ωB97M-V//ωB97X-D3(BJ) run on ionizing collision of an electron with a free Hf(CF₃)Cl₃ molecule producing Hf(CF₃)Cl₂ + Cl⁺ + 2e (remark: not checked against measurements) finished: thermodynamic threshold (T = 0 K) = 18.39 eV
B2GP-PLYP-D3(BJ)//ωB97X-D3(BJ) run on dissociative attachment process e + ZrClBr → Br⁻ + ZrCl in the gas phase (remark: not checked against measurements; a ground state's spin is unsure) finished: thermodynamic threshold (T = 0 K) = 1.59 eV
r2SCAN-D4//ωB97X-D3(BJ) run on electron-induced heterolytic cleavage TiCl₃I → TiCl₂I⁺ + Cl⁻ in the gas phase (remark: not checked against measurements) finished: thermodynamic threshold (T = 0 K) = 8.99 eV
ωB97M-V//ωB97X-D3(BJ) run on gas-phase dissociative ionization e⁻ + SiMe3(SH) → SiMe2(SH) + CH3⁺ + 2 e⁻ (remark: not checked against measurements) finished: thermodynamic threshold (T = 0 K) = 13.68 eV